Calculated properties

| formula | case | method | remark | theoretical band-gap energy [eV] |
|---|---|---|---|---|
| Ruddlesden-Popper Sr5Ti4O13 | (001) film clamped to the lattice of SrMoO3, space group Cmc21 | PBEsol | not checked against measurements | 2.07 |